Calculated properties

Compound; Space group; Case; Theory; Electron affinity [eV]
magnesium zinc telluride (MgZn3Te4); P3m1, no. 156; (11-20)-oriented surface, 8.7 Å thick film; PBEsol; 3.30